Computed values

NaNbTe2 (R3m) was studied in r2SCAN+rVV10, where its calculated Kane energy parameter of the lowest vertical band-to-band transition equals 1.85 eV.
triclinic SiClF2 (P-1) was studied in r2SCAN+rVV10, where its calculated Kane energy parameter of the lowest vertical band-to-band transition equals 2.13 eV.
Within r2SCAN meta-GGA, trigonal Ir2NbB2 (P3_1) is found to have an average volume per atom of 11.6 Å³/atom.
LiScP2O7 (C2) was studied in HSE06 hybrid DFT, where its calculated direct band gap equals 7.30 eV.
Within r2SCAN, from the optical spectrum, cubic Pt4Mg3Sb4 (P-43m) is found to have a Drude plasma energy ħω_p of 5.36 eV.
tetragonal PbIn2CdBa (I4mm) was studied in r2SCAN, for the best-conducting or the mean polarisation, where its ħω_p of the lowest plasmon (most conductive polarisation or polarisation average) equals 9.54 eV.
Within PBEsol with the coupling to phonons, La4Th (R-3m) is found to have a Sommerfeld constant γ of 59.19 mJ/(mol K²).
Within optB86b-vdW, monoclinic Hg3BF5 (C2) is found to have an E_f of -1.82 eV atom⁻¹.